First-principles data

r²SCAN gives a neutral As-on-S antisite defect (site 2 of 2) in Y8As3PS4 (space group R-3m) (32-atom supercell) a density of states within about 0.4 eV of the Fermi energy of 0.293 states/eV per atom.